Relaxed structures from a DFT study of the aqueous cleavage of the Ge-O bond of Ge(OH)3-OGe(OH)3 (a cluster model of GeO2) by oxalic acid; 3 further explicit waters

They can include metastable forms and fragments. Learned potentials proposed many of the starting structures.

The reactants' complex (2 C, 2 Ge, 14 H and 14 O atoms, singlet), relaxed in B3LYP-D4 in a continuum of water:
32
pbc="F F F"
O -0.482 0.881 -3.217
Ge -1.772 0.867 -2.01
O -2.068 -0.768 -1.377
O -3.259 1.537 -2.688
O -1.457 2.001 -0.678
Ge -0.189 2.154 0.538
O -0.529 1.162 1.95
O -0.201 3.829 1.107
O 1.399 1.673 -0.131
O 2.896 -0.417 0.322
C 2.581 -1.499 -0.37
O 3.199 -2.54 -0.245
C 1.388 -1.378 -1.338
O 1.566 -0.715 -2.376
O 0.331 -1.98 -0.987
O -2.336 -0.893 1.389
O -0.291 -2.377 1.469
O 1.31 -0.706 2.725
H 1.536 -0.805 3.664
H -1.22 -1.283 -1.335
H -3.588 1.024 -3.446
H 0.207 0.558 2.227
H -0.211 4.473 0.379
H 1.564 2.033 -1.02
H 2.301 0.376 0.125
H 0.256 0.266 -2.971
H -1.185 -1.83 1.486
H -2.416 -0.813 0.409
H 0.025 -2.304 0.497
H 0.361 -1.83 2.009
H 2.153 -0.628 2.242
H -1.866 -0.069 1.651

The products' complex (2 C, 2 Ge, 14 H and 14 O atoms, singlet), relaxed in B3LYP-D4 in a continuum of water:
32
pbc="F F F"
O -0.859 0.054 2.949
Ge -0.014 1.267 1.989
O 0.38 2.484 3.222
O 1.39 0.718 1.076
O -1.126 1.947 0.761
Ge -0.176 0.297 -2.424
O 0.029 0.05 -4.173
O 0.037 1.936 -1.719
O -2.017 0.347 -2.445
O 1.766 -0.12 -2.108
C 1.982 -1.023 -1.213
O 3.075 -1.413 -0.821
C 0.666 -1.621 -0.653
O -0.398 -1.119 -1.22
O 0.624 -2.474 0.215
O -2.908 0.257 -0.061
O 3.092 -1.156 2.028
O -1.991 -1.821 1.264
H -1.273 -0.65 2.393
H 0.971 3.176 2.883
H 1.985 0.088 1.559
H 0.964 -0.064 -4.408
H 0.975 2.16 -1.599
H -2.373 1.083 -2.967
H 3.946 -0.808 2.326
H -0.678 2.045 -0.121
H -2.626 0.246 -1.058
H -2.62 -0.613 0.365
H -2.569 -2.516 1.615
H 3.245 -1.447 1.106
H -2.294 0.964 0.346
H -1.204 -2.272 0.89

An intermediate (2 C, 2 Ge, 14 H and 14 O atoms, singlet), relaxed in B3LYP-D4 in a continuum of water:
32
pbc="F F F"
O -0.94 3.554 1.395
Ge -0.741 2.073 0.435
O 0.792 2.375 -0.401
O -2.068 1.871 -0.752
O -0.83 0.705 1.529
Ge -0.283 -1.021 1.394
O -0.793 -1.647 3.006
O -2.025 -1.573 0.586
O 1.52 -0.537 2.087
O 0.346 -0.646 -0.404
C 0.919 -1.62 -1.027
O 1.394 -1.546 -2.153
C 0.955 -2.932 -0.193
O 0.416 -2.794 0.98
O 1.445 -3.958 -0.634
O 2.905 1.164 0.795
O -2.476 -0.621 -1.743
O 1.009 1.2 -2.808
H -1.662 3.484 2.04
H 0.846 1.933 -1.297
H -2.122 2.609 -1.382
H -1.201 -0.938 3.526
H -2.18 -2.532 0.609
H 2.102 0.116 1.537
H -3.404 -0.712 -2.007
H -2.219 -1.249 -0.371
H 1.761 1.537 -3.317
H 2.076 -1.298 2.327
H 1.193 0.243 -2.675
H -2.361 0.332 -1.502
H 2.193 1.672 0.328
H 3.432 0.754 0.092

An intermediate (2 C, 2 Ge, 14 H and 14 O atoms, singlet), relaxed in B3LYP-D4 in a continuum of water:
32
pbc="F F F"
O -1.824 0.728 1.131
Ge -0.687 -0.313 2.039
O 0.09 0.572 3.357
O -1.644 -1.574 2.827
O 0.614 -0.931 1.028
Ge 0.783 -1.657 -0.599
O 0.574 -0.705 -2.111
O -0.952 -2.317 -0.778
O 1.528 -3.28 -0.642
O 2.728 -0.943 -0.545
C 3.258 0.051 0.069
O 4.465 0.2 0.261
C 2.315 1.151 0.606
O 2.362 1.527 1.767
O 1.521 1.635 -0.317
O -2.753 -0.57 -0.927
O -0.504 3.068 0.557
O -1.661 0.597 -2.922
H -1.413 1.598 0.892
H 0.904 1.007 3.032
H -2.229 -2.039 2.206
H 1.355 -0.151 -2.27
H -1.147 -3.009 -0.126
H 2.491 -3.214 -0.544
H -0.366 3.614 1.348
H -2.061 -1.356 -0.858
H -2.446 -0.06 -1.765
H -2.503 0.018 -0.142
H -1.941 0.277 -3.794
H -0.889 3.664 -0.107
H 0.834 2.271 0.057
H -0.803 0.14 -2.73

An intermediate (2 C, 2 Ge, 14 H and 14 O atoms, singlet), relaxed in B3LYP-D4 in a continuum of water:
32
pbc="F F F"
O -1.741 1.281 0.476
Ge -0.786 0.218 1.54
O -0.049 1.151 2.857
O -1.902 -0.926 2.276
O 0.54 -0.577 0.683
Ge 0.863 -1.23 -0.94
O 0.565 -0.276 -2.415
O -0.943 -1.971 -1.197
O 1.454 -2.908 -1.001
O 2.755 -0.624 -0.808
C 3.305 0.363 -0.185
O 4.505 0.452 0.049
C 2.389 1.511 0.29
O 2.405 1.906 1.445
O 1.651 1.998 -0.675
O -2.764 -0.171 -1.582
O -0.277 3.598 0.072
O -1.775 -3.333 0.936
H -1.276 2.132 0.291
H 0.783 1.567 2.555
H -1.878 -1.81 1.836
H 1.25 0.402 -2.527
H -1.263 -2.532 -0.434
H 2.418 -2.932 -0.884
H -0.147 4.107 0.89
H -1.666 -1.278 -1.387
H -2.658 0.268 -2.44
H -2.455 0.484 -0.908
H -1.124 -3.964 1.285
H -0.562 4.243 -0.596
H 0.986 2.688 -0.348
H -2.601 -3.835 0.844

An intermediate (2 C, 2 Ge, 14 H and 14 O atoms, singlet), relaxed in B3LYP-D4 in a continuum of water:
32
pbc="F F F"
O 0.582 3.38 0.226
Ge -0.313 2.087 -0.615
O 0.326 1.82 -2.249
O -2.064 2.443 -0.726
O -0.213 0.74 0.479
Ge 0.239 -1.003 0.234
O -0.583 -1.555 1.776
O -1.151 -1.308 -0.978
O 1.943 -0.642 1.338
O 1.461 -0.546 -1.249
C 2.159 -1.528 -1.726
O 2.956 -1.453 -2.647
C 1.88 -2.878 -0.999
O 0.992 -2.78 -0.058
O 2.46 -3.903 -1.32
O 2.753 1.859 1.289
O -3.206 0.026 -0.44
O -3.023 -0.43 2.057
H 0.785 4.144 -0.339
H 0.898 1.024 -2.228
H -2.313 3.029 -1.46
H -0.553 -2.519 1.873
H -2.38 -0.562 -0.73
H 1.792 -0.851 2.276
H -3.24 -0.118 0.585
H -1.293 -2.248 -1.167
H -3.661 -1.074 2.402
H 2.24 0.327 1.305
H -2.145 -0.901 2.032
H -2.923 0.975 -0.586
H 2.074 2.477 0.938
H 3.52 1.967 0.705

An intermediate (2 C, 2 Ge, 14 H and 14 O atoms, singlet), relaxed in B3LYP-D4 in a continuum of water:
32
pbc="F F F"
O -3.445 -1.311 -0.507
Ge -1.713 -1.062 -0.74
O -1.47 0.213 -1.932
O -0.92 -2.6 -1.031
O -1.07 -0.502 0.883
Ge 0.82 -0.621 1.402
O 0.813 -2.424 1.054
O 0.449 -0.648 3.165
O 0.799 1.426 1.413
O 1.198 -0.335 -0.472
C 2.451 -0.248 -0.777
O 2.884 -0.113 -1.914
C 3.391 -0.325 0.462
O 2.744 -0.479 1.578
O 4.602 -0.243 0.348
O 0.598 -0.027 -3.582
O -2.353 1.551 1.685
O -0.77 2.448 -0.417
H -3.978 -0.562 -0.824
H -0.676 0.069 -2.532
H -0.228 -2.731 -0.328
H 0.524 -2.924 1.833
H 1.433 -0.089 -3.066
H 0.458 1.788 2.249
H -1.006 1.751 -1.074
H 1.1 -0.149 3.683
H -2.036 2.15 0.976
H 0.565 -0.839 -4.11
H -0.501 3.23 -0.922
H -3.309 1.462 1.548
H -1.603 0.296 1.269
H 0.248 1.846 0.675

An intermediate (2 C, 2 Ge, 14 H and 14 O atoms, singlet), relaxed in B3LYP-D4 in a continuum of water:
32
pbc="F F F"
O -1.226 0.083 2.85
Ge -1.432 1.056 1.4
O -1.392 2.768 1.844
O -2.935 0.729 0.549
O -0.07 0.722 0.247
Ge -0.117 0.473 -1.838
O -1.803 1.183 -1.818
O -0.68 -1.251 -1.411
O -0.031 0.238 -3.649
O 1.751 -0.042 -1.55
C 2.608 0.93 -1.515
O 3.813 0.804 -1.354
C 1.952 2.331 -1.7
O 0.67 2.275 -1.86
O 2.626 3.352 -1.69
O 0.303 -2.495 0.483
O 1.913 -0.617 1.452
O -1.606 -2.592 2.287
H -1.374 -0.88 2.684
H -0.569 3.023 2.294
H -2.741 0.87 -0.417
H -1.792 2.133 -2.012
H -0.115 -1.96 -0.353
H 0.844 -0.077 -3.921
H -1.477 -3.222 3.016
H -0.715 -1.799 -2.211
H 1.995 -0.533 2.416
H 0.989 -1.888 0.889
H -2.489 -2.787 1.93
H 2.812 -0.532 1.095
H 0.716 0.3 0.695
H -0.429 -2.596 1.168

A reactant or product on its own (2 C, 1 Ge, 4 H and 7 O atoms, singlet), relaxed in B3LYP-D4 in a continuum of water:
14
pbc="F F F"
O -1.125 -0.416 1.016
C -1.689 -0.32 -0.056
O -2.974 -0.501 -0.213
C -0.893 0.034 -1.334
O -1.463 0.132 -2.4
O 0.39 0.206 -1.162
Ge 1.399 0.113 0.392
O 1.535 -1.535 0.992
O 1.026 1.456 1.472
O 3.021 0.385 -0.24
H -3.23 -0.378 -1.151
H 0.696 -1.863 1.358
H 0.133 1.386 1.849
H 3.173 1.302 -0.522
